Computed values

formula & symmetry & theory & avg. distance from Pt to its 2 NNs [Å] \\
\hline
Ca₄Co₂NiPtN₄ & Fmmm & r²SCAN & 1.923 \\